Compound	Symmetry	Case	Method	¹⁴N A-tensor eigenvalue of smallest magnitude [MHz]	¹⁴N A-tensor eigenvalue of intermediate magnitude [MHz]	Largest-magnitude principal value of the ¹⁴N hyperfine tensor [MHz]	Core contribution to A_iso(¹⁴N) [MHz]
hexagonal GaN	-	calcium–tin defect pair (Ca_Ga–Sn_Ga), charge +1, spin 1/2, about C1 symmetry, nucleus: N with 3 Ga at 1.95 to 1.99 Å and 1 Ca at 2.24 Å, with the most spin	HSE06	-7.12	-7.17	101	-36.6
wurtzite AlN	P63mc	gallium–lithium defect pair (Ga_Al–Li_Al), charge -1, spin 1/2, about Cs symmetry, nucleus: N with 4 Al at 1.89 to 1.91 Å, 2.88 Å from the atom with the most spin, mean of 2 alike	HSE06	1.42	1.46	8.76	-2.26
BN	F-43m	Cu on B's site, charge 0, spin 1, about C2v symmetry, nucleus: N with 4 B at 1.55 to 1.57 Å, 4.02 Å from the atom with the most spin, mean of 4 alike	HSE06	1.48	1.49	3.84	-0.67